First-principles data

r²SCAN+rVV10 gives the reaction N-H* + SiH3(NiPr2) → N-SiH3* + HNiPr2 (SiH3(NiPr2) = (diisopropylamino)silane) on a-Si₃N₄ surface bearing 4.3 NH₂ groups and 4.3 NH groups per nm² (1.16 nm² surface unit cell) (remark: its edge-sharing tetrahedra may be unusually reactive; one patch of a glass that a learned potential made; the slab has a lower form) a length of the new Si-N bond in the product of 1.70 Å.